Simulation summary

| compound | symmetry | case | theory | remark | result |
|---|---|---|---|---|---|
| 4H-SiC | P63mc | As on Si's site next to Cl on C's site, 4H polytype, charge +1, spin 1/2, on the hexagonal site of C and the hexagonal site of Si, about Cs symmetry, nucleus: C with 4 Si at 1.83 to 1.90 Å, 1.83 Å from the atom with the most spin | r²SCAN on HSE06 geometries | in a test radical the isotropic part was over 25% off the all-electron value | isotropic ¹³C hyperfine coupling a 31.1 MHz; axial ¹³C hyperfine coupling b (A∥ = a + 2b) 1.42 MHz |
| elementary step RhCl(CO)2* + Al* → Rh(CO)2* + AlCl* on Rh(100) | - | - | RPBE//rev-vdW-DF2 | - | activation barrier from the separately adsorbed reactants 0.20 eV |
| SiMe3(NHSiMe3) adsorbed on amorphous HfO2 with 6.7 F per nm² | - | non-dissociative adsorption, θ = 0.84 nm⁻² | ωB97M-V//r²SCAN+rVV10 | not checked against measurements; one small patch, and a learned potential made the glass; the surface is metastable, as it has a lower form | adsorption energy (negative if bound) -1.65 eV |
| β-Ga2O3 | - | Mg replacing Ga complexed with a Ga vacancy defect (Mg_Ga–Vac_Ga), 4-fold O-coordinated Ga site (mean distance 1.84 Å) and 6-fold O-coordinated Ga site (mean distance 2.00 Å), total magnetic moment 2 μB for q = -2 and 1 μB for q = -3, metastable configuration for q = -2 | DD-r²SCAN | the pair isn't bound at some charges; an unsure charge correction; its two charges lie on unlike sites | mass-weighted displacement ΔQ between the charge states (-2/-3) 2.89 amu^½ Å; largest displacement of an atom between the charge states (-2/-3) 0.17 Å |
| zero-bias MIM junction of FE Hf0.5Zr0.5O2(001) (Pca2_1) with W(110) on both sides | - | 8 cation planes thick, ordered alloy, bcc W strained to fit the film, abrupt single-domain model, polarization counted from cubic fluorite, with Ta in place of the metal of the electrode's first plane at its top interface, polarized away from the top interface, at the interface that the polarization points toward | r²SCAN+rVV10 | not checked against measurements | areal density of contacts from the film's Hf to the electrode's W 15.1 per nm²; shortest length of contacts from the film's Hf to the electrode's W 2.84 Å; mean length of contacts from the film's Hf to the electrode's W 3.29 Å |
| the gas-phase ligand exchange AlH(CH3)2 + Al(N(CH3)2)3 → AlH(N(CH3)2)(CH3) + Al(N(CH3)2)2(CH3) | - | - | ωB97M-V//ωB97X-D3(BJ) | not checked against measurements | reaction enthalpy at 298 K -19.4 kJ/mol; Gibbs energy of reaction at 100 °C and 1 bar -23.7 kJ/mol; Gibbs energy of reaction at 200 °C and 1 bar -25.2 kJ/mol; Gibbs energy of reaction at 300 °C and 1 bar -26.8 kJ/mol; Gibbs energy of reaction at 400 °C and 1 bar -28.4 kJ/mol |
| cubic Cu | Fm-3m | (100) cleavage through a layer of interstitial F, fluorine sheet concentration 3.92/nm², equivalent to 1 in every 4 primitive planar cells, neutral supercell, split at an interlayer distance of 1.79 Å | r²SCAN+rVV10 on r²SCAN geometries | not checked against measurements | change in the rigid work of separation per F atom (from the pure crystal's) -2.51 eV; peak traction (in rigid separation, estimated at r2SCAN's peak opening) 15.9 GPa; relative change in the peak traction (from the pure crystal's, estimated at r2SCAN's peak opening) -37.0 % |
| amorphous Al2O3 surface at a coverage of 7.2 OH per nm² | - | C atom (bonded to H and 2 C; one of 5 alike) of intact adsorbed SiPh(OMe)3, at a coverage of 0.45/nm² | r²SCAN on r²SCAN+rVV10 geometries | one small patch, and a learned potential made the glass; the surface is metastable, as it has a lower form | Bader charge of C (ground state) -0.13 e; Bader charge of C (with the core hole, counting its charge) -1.22 e; adsorbate's gain of Bader electrons with the core hole (which overstates the charge transfer) 0.07; range of the initial-state C 1s shifts over the like atoms (highest less lowest) 0.22 eV |